dissociation of adsorbed H₂ into 2 adsorbed H atoms on Ir(111) at an EtCp coverage of 1.2 nm⁻², in-plane cell area 1.61 nm² by r²SCAN+rVV10//rev-vdW-DF2 (remark: not checked against measurements) → reaction energy (each species adsorbed separately) -0.83 eV
amorphous InGaZnO₄ (a-InGaZnO₄), O atom (of a hydroxyl; neighbours In at 2.15 Å (which has 6 O), In at 2.25 Å (6 O), In at 2.51 Å (6 O); H at 0.991 Å; 0.99 Å from the defect) at interstitial H (charge +1; as a hydroxyl; nearest metals In at 2.5 Å, In at 2.7 Å, Ga at 2.7 Å, Ga at 2.9 Å and In at 3.1 Å) by r²SCAN (remark: such values missed their lab check; a learned potential made the glass) → quadrupole coupling C_Q of ¹⁷O -4.72 MHz, field-gradient asymmetry η 0.56